DFT results

| Compound | Case | Theory | Remark | Result |
|---|---|---|---|---|
| aqueous cleavage of the Si-Ge bond of Si(OSiH3)3-GeH3 (a cluster model of SiGe under its native oxide) by water | alternative direct route with no adduct rather than the lowest route found, in neat water with 3 additional explicit waters | LC-ωPBE-D3(BJ)/SMD//B3LYP-D4 | this method missed its lab check; ωB97M-V's barriers for Ge and SiGe are far above those from measured etch rates | largest free energy barrier at 25 °C measured from the reactants or any preceding minimum 108.9 kJ/mol |
| the aqueous cleavage of the Al-O bond of [Al(OH)3-OSi(OH)3]⁻ (a cluster model of a silicate of Al) by OH⁻ | 3 further explicit waters, etchant at 1 mol/L, hydrolysis | r2SCAN-D4/SMD//B3LYP-D4 | this method missed its lab check; continuum solvation is poor at so high a charge; the metal has fewer neighbors than in many solids, so may react far more easily than its film; the metal may hold too few waters; ωB97M-V's barriers on metals are below measured ones; forms with a further bridge, which can be much lower, were left out | largest free energy barrier at 25 °C measured from the reactants or any preceding minimum 41.9 kJ/mol; log₁₀(k_TST/s⁻¹) per bond (25 °C, [etchant] = 1 M) 5.5 |
| water attack on Ge(SiH₃)(OH)₂–H (molecular model of SiGe) with Ge–H bond scission in the aqueous phase | model with 3 extra explicit waters, reacting associatively in pure water | r2SCAN-D4/SMD//B3LYP-D4 | this method missed its lab check; ωB97M-V's barriers for Ge and SiGe are far above those from measured etch rates | largest free energy barrier at 25 °C measured from the reactants or any preceding minimum 110.6 kJ/mol; decadic logarithm of the Eyring–Polanyi rate per bond in s⁻¹ at 25 °C in neat water -6.6 |
| the aqueous cleavage of the Si-O bond of Si(OH)3-OPO(OH)2 (a cluster model of phosphosilicate glass) by HF | 3 further explicit waters, etchant at 1 mol/L, associative path | r2SCAN-D4/SMD//B3LYP-D4 | this method missed its lab check | largest free energy barrier at 25 °C measured from the reactants or any preceding minimum 38.1 kJ/mol; log₁₀(k_TST/s⁻¹) per bond (25 °C, [etchant] = 1 M) 6.1 |
| Ge-H bond cleavage in Ge(SiH₃)₃-H (SiGe cluster model) by aqueous OH⁻ | direct reaction in 1 M etchant without forming an adduct, 3 extra explicit solvent waters | PBE0-D3(BJ)/SMD//B3LYP-D4 | this method missed its lab check; ωB97M-V's barriers for Ge and SiGe are far above those from measured etch rates | largest free energy barrier at 25 °C measured from the reactants or any preceding minimum 119.3 kJ/mol; log₁₀(k_TST/s⁻¹) per bond (25 °C, [etchant] = 1 M) -8.1 |
| HBr attack on a Ga(OH)₂(H₂O)-AsH₂ cluster representing GaAs with Ga–As bond rupture in aqueous medium | 3 additional explicit water molecules, 1 M preassociated etchant, incoming ligand binds to the metal first | r2SCAN-D4/SMD//B3LYP-D4 | this method missed its lab check; the metal has fewer neighbors than in many solids, so may react far more easily than its film; the metal may hold too few waters; ωB97M-V's barriers on metals are below measured ones | largest free energy barrier at 25 °C measured from the reactants or any preceding minimum 65.3 kJ/mol; per-bond log10 TST rate (rate in s⁻¹) for 1 M preassociated etchant at T = 25 °C 1.4 |
| Si-O bond breaking by F⁻ in the water-solvated Si(CH₃)₃-OH cluster model of a low-dielectric-constant organosilicate | associative pathway, 3 additional explicit waters, etchant concentration 1 mol/L | ωB97M-V/C-PCM//B3LYP-D4 | this method missed its lab check | largest free energy barrier at 25 °C measured from the reactants or any preceding minimum 94.9 kJ/mol; log₁₀(k_TST/s⁻¹) per bond (25 °C, [etchant] = 1 M) -3.8 |
| Si–O bond cleavage in SiF₃-OSi(OH)₃ (SiO₂ cluster model) by HO₂⁻ in aqueous solution with the anion's O–O bond left intact | 3 added explicit waters, c(etchant) = 1 mol/L, associative path instead of the lowest path located | ωB97M-V/C-PCM//B3LYP-D4 | this method missed its lab check; the vibrations don't confirm a saddle | largest free energy barrier at 25 °C measured from the reactants or any preceding minimum 65.1 kJ/mol |
| the aqueous oxidation of the Ge-Si bond of GeH(GeH3)(SiH3)-SiH3 (a cluster model of SiGe) by HO2⁻ | 3 further explicit waters, etchant at 1 mol/L, multistep oxidation | PBE0-D3(BJ)/SMD//B3LYP-D4 | this method missed its lab check; ωB97M-V's barriers for Ge and SiGe are far above those from measured etch rates | largest free energy barrier at 25 °C measured from the reactants or any preceding minimum 46.8 kJ/mol; log₁₀(k_TST/s⁻¹) per bond (25 °C, [etchant] = 1 M) 4.6 |
| HF attack on a Si(NH₂)₃-N(CH₃)₂ cluster representing SiCN with Si–N bond rupture in aqueous medium | associative pathway, 3 additional explicit waters, etchant concentration 1 mol/L | ωB97M-V/SMD//B3LYP-D4 | this method missed its lab check; ωB97M-V's Si-N barriers are far below those from measured etch rates | largest free energy barrier at 25 °C measured from the reactants or any preceding minimum 23.4 kJ/mol; log₁₀(k_TST/s⁻¹) per bond (25 °C, [etchant] = 1 M) 8.7 |
| H₃PO₄-assisted hydrolysis of the Si–N bond in the silicon nitride cluster model SiF₃-N(SiH₃)₂ in aqueous solution | associative pathway, 3 additional explicit waters, etchant concentration 1 mol/L | ωB97M-V/C-PCM//B3LYP-D4 | this method missed its lab check; a lower path may exist; ωB97M-V's Si-N barriers are far below those from measured etch rates | largest free energy barrier at 25 °C measured from the reactants or any preceding minimum 45.3 kJ/mol; log₁₀(k_TST/s⁻¹) per bond (25 °C, [etchant] = 1 M) 4.8 |
| the aqueous cleavage of the Si-Cl bond of Si(OSiH3)(OH)2-Cl (a cluster model of SiO2 with leftover Cl) by acid hydrolysis with H3O⁺ | 3 further explicit waters, etchant at 1 mol/L, associative path | ωB97M-V/C-PCM//B3LYP-D4 | this method missed its lab check; probably too high, as the hydronium must stay beside the bond | largest free energy barrier at 25 °C measured from the reactants or any preceding minimum 71.3 kJ/mol; log₁₀(k_TST/s⁻¹) per bond (25 °C, [etchant] = 1 M) 0.3 |